Computed values

1. fluorinated α-phase Al2O3(0001) with 10.2 F per square nanometre, top Al atom (originally bonded to 3 F and 3 O) carrying 3 C2H5 (the surface has 3 F fewer), in a rebuilt form of the surface, 1.37 nm² cell: r2SCAN+rVV10 (remark: a state may be metastable; the surface has many rebuilt forms, and lower ones may exist) outward displacement of the Al atom 0.70 Å